First-principles data

Task: estimate the LDA result for a two-dimensional crystal of monoclinic InSbSTe₂ (space group Pm) (thickness of 2 layers) (remark: doubtful: the gap is so narrow that the bands may be crossed or inverted).
Answer: computed direct gap Eg,dir 0.392 eV

Q: What does r²SCAN+D3(BJ)+SOC give for a neutral Cu interstitial in LaInPo2 (space group Amm2) (24-atom cell, from the pure elements) (remark: doubtful: it includes the strain energy of another functional's geometry)?
A: The formation energy E_f is 1.34 eV.

Task: estimate the r2SCAN result for a (001)-oriented orthorhombic Sn₂AuNi surface (space group Pmmn) (film thickness 9.0 Å).
Answer: D(E) averaged from about 0.2 eV below to about 0.2 eV above EF 0.582 states/eV per atom

Task: estimate the r2SCAN result for a (100)-oriented tetragonal NiCoZr₄ surface (space group I422) (film thickness 12.7 Å).
Answer: mean nearest-neighbour (NN) spacing 2.603 Å, slab thickness d between the centres of the outermost atoms 11.45 Å and min. internuclear distance 2.439 Å

Q: What does r²SCAN+SOC give for a neutral copper vacancy defect (VCu) (next to 4 Cu, 2 Ge and 6 Zn) in monoclinic Zn₅Cu₆Ge (space group P2/m) (supercell of 24 atoms)?
A: The D(E) averaged from about 0.4 eV below to about 0.4 eV above EF is 0.251 states/eV per atom.

Q: What does r2SCAN give for a neutral Nb vacancy (next to 8 Nb) in Nb3V (space group Fm-3m) (32-atom cell)?
A: The average nearest-neighbor outward relaxation at the defect site is -0.201 Å and the displacement d_max of the most displaced host atom is 0.201 Å.

Task: estimate the HSE06+D3(BJ) result for cobalt substituting for arsenic (CoAs) (site 1 of 2) in monoclinic arsenic triselenide (1 in every 16 substituted) (remark: doubtful: it includes the strain energy of another functional's geometry).
Answer: substitution energy 0.87 eV

Q: What does optB88-vdW give for the (010) surface of NaNiO2 (space group Pmmn) (4.5 Å film) (remark: doubtful: it includes the strain energy of another functional's geometry)?
A: The specific surface energy is 0.69 J/m2.

Task: estimate the r2SCAN result for a (111)-oriented cubic VK₂Br₆ surface (space group Fm3̄m) (film thickness 5.9 Å) (remark: doubtful: the run may have ended in a false, metastable or unconverged electronic or spin state).
Answer: D(E) averaged from about 0.2 eV below to about 0.2 eV above EF 0.541 states/eV per atom and spin polarization near EF 99.95 %

Q: What does PBEsol give for Ga substituting for In in Th2Pd2In (space group P4/mbm) (1 in 6)?
A: The substitution energy is 0.13 eV.

Q: What does MACE-MPA-0 (machine-learned potential) give for rhombohedral Fe₉Y₂La (space group R3̄m)?
A: The Hill shear modulus is 48.03 GPa, the Young's modulus E in the Hill approximation is 125.5 GPa, the C11 is 160.8 GPa, the C12 is 71.08 GPa, the C13 is 80.03 GPa and the C33 is 193.5 GPa.

Q: What does LDA give for nickel substituting for iron (NiFe) in cubic PtFeSc₂ (space group Fm3̄m) (1 in every 8 substituted) (remark: doubtful)?
A: The total spin magnetic moment of the cell is 0.001 Bohr magnetons and the maximum atom-resolved spin moment is 0.000 Bohr magnetons.

Q: What does r²SCAN+D3(BJ) give for a two-dimensional crystal of monoclinic ordered Hf₀.₄Zr₀.₆Se₂ (space group C2/m) (1 monolayer)?
A: The computed Eg is 0.86 eV.

Q: What does r2SCAN give for a neutral Ti vacancy in Hf2Ti2C3N (space group R-3m) (32-atom cell, from the pure elements)?
A: The formation energy E_f is 7.00 eV.

Q: What does BEEF-vdW give for the (111) surface of HoIn3 (space group Pm-3m) (5.3 Å film)?
A: The electron work function is 3.71 eV.

Q: What does LDA give for a (112̄0)-oriented trigonal TiSi₂C₃ surface (space group P3m1) (film thickness 7.8 Å) (remark: doubtful: it includes the strain energy of another functional's geometry)?
A: The specific surface energy is 2.59 J/m2.

Task: estimate the HSE06 result for the (112̄0) surface of rhombohedral iridium trifluoride (IrF₃) (space group R3̄c) (film thickness 4.9 Å).
Answer: mean nearest-neighbour (NN) spacing 1.932 Å, slab thickness d between the centres of the outermost atoms 4.755 Å and min. internuclear distance 1.890 Å

Task: estimate the HISS result for a two-dimensional crystal of monoclinic PtHgCl₆ (space group C2/m) (thickness of 2 layers).
Answer: computed Eg 3.18 eV

Q: What does PBEsol give for monoclinic Cu₈Pt₂Rh (space group C2/m)?
A: The D(E) averaged from about 0.4 eV below to about 0.4 eV above EF is 0.566 states/eV per atom.

Task: estimate the r²SCAN+SOC result for tetragonal MoW₂ZrN₂ (space group P4mm).
Answer: D(E) averaged from about 0.4 eV below to about 0.4 eV above EF 0.544 states/eV per atom

Q: What does r²SCAN+D3(BJ)-ATM give for a neutral molybdenum-on-niobium antisite (MoNb) in tetragonal Mo₅Nb₂Ta (space group I4/mmm) (supercell of 32 atoms)?
A: The D(E) averaged from about 0.4 eV below to about 0.4 eV above EF is 0.523 states/eV per atom.

Q: What does PBEsol+D3 give for a two-dimensional crystal of trigonal ordered In₀.₅Ga₀.₅Se (space group P3m1) (thickness of 3 layers) (remark: doubtful)?
A: The EA is 4.51 eV.

Task: estimate the r²SCAN+SOC result for Au4InSnSb2 (space group Fmmm).
Answer: D(E) averaged from about 0.4 eV below to about 0.4 eV above EF 0.415 states/eV per atom

Task: estimate the HSE06 result for a neutral oxygen vacancy defect (VO) (site 4 of 4) in hexagonal Sn₆GeO₈ (space group P6₃mc) (supercell of 30 atoms).
Answer: computed width of the largest electronic gap close to EF 2.371 eV and computed E_gap (HOMO-LUMO) 2.371 eV

Task: estimate the mBEEF result for N substituting for As in rock-salt InAs (space group Fm-3m) (1 in 16) (remark: doubtful: it includes the strain energy of another functional's geometry).
Answer: substitution energy 1.25 eV

Q: What does optB86b-vdW give for antimony substituting for selenium (SbSe) in trigonal ordered PtS₁.₆Se₀.₄ (space group P3̄m1) (1 in every 6 substituted) (remark: doubtful: it includes the strain energy of another functional's geometry)?
A: The substitution energy is 0.56 eV.

Task: estimate the PBEsol+DMFT result for monoclinic Al₅NiCo (space group Cm).
Answer: computed Eg 0.00 eV

Q: What does r²SCAN+D3(BJ) give for orthorhombic Al₅ZnSc₆ (space group Cmmm)?
A: The D(E) averaged from about 0.4 eV below to about 0.4 eV above EF is 0.449 states/eV per atom.

Task: estimate the PBEsol+U+D3(BJ) result for triclinic CuLi₅O₄ (space group P1̄) (remark: doubtful).
Answer: electron effective mass 1.34 m₀

Task: estimate the MACE-MPA-0 (machine-learned potential) result for monoclinic Al₂Ga₃InMn₆ (space group Cm) (remark: doubtful: it relaxed to a cell whose proportions differ from the given one's by over 8%).
Answer: volume per atom 14.2 Å³/atom

Q: What does r²SCAN+SOC give for boron substituting for carbon (BC) in monoclinic Nb₃HfCN₂ (space group C2) (1 in every 5 substituted)?
A: The D(E) averaged from about 0.4 eV below to about 0.4 eV above EF is 0.374 states/eV per atom.

Task: estimate the HSE06 result for a neutral strontium vacancy defect (VSr) in orthorhombic CuCaSrGe₂Si (space group Fmmm) (supercell of 24 atoms).
Answer: D(E) averaged from about 0.4 eV below to about 0.4 eV above EF 0.248 states/eV per atom